tetragonal niobium trialuminide (I4/mmm), substitutional In on the Al site, lowest-energy inequivalent site, rich limits bounded by the elemental phases or spontaneous vacancy formation, competing compounds not considered by RPBE on r2SCAN geometries (remark: not checked against measurements) -> In impurity formation energy in the Nb-rich limit, referenced to bulk In 0.52 eV, In impurity formation energy in the Al-rich limit, referenced to bulk In 1.08 eV